Calculated properties

LC-ωPBE-D3(BJ)/SMD//B3LYP-D4 with no outer waters predicts that the aqueous conversion of [TaO(C2H4NO2)(OH)3]⁻ (distorted octahedral, singlet, ligand bound by 1 amine N and 1 carboxyl O) to [Ta(C2H4NO2)(OH)5]⁻ (pentagonal bipyramidal, singlet, ligand bound by 1 amine N and 1 carboxyl O) (balanced by liquid water; ligand, in any protonation state: glycinate) (remark: not checked against measurements) has a standard Gibbs energy change at 25 °C of 23.8 kJ mol⁻¹. PBE0-D3(BJ)/SMD//B3LYP-D4 with no outer waters gives the aqueous conversion of [TiO(C2H5NO2)(H2O)4]²⁺ (distorted octahedral, singlet, ligand bound by 1 carboxyl O, protonated at amine N) to [Ti(C2H5NO2)(OH)2(H2O)3]²⁺ (octahedral, singlet, ligand bound by 1 carboxyl O, protonated at amine N) (balanced by liquid water; ligand, in any protonation state: glycinate) (remark: not checked against measurements) a standard Gibbs energy change at 25 °C of -10.9 kJ mol⁻¹.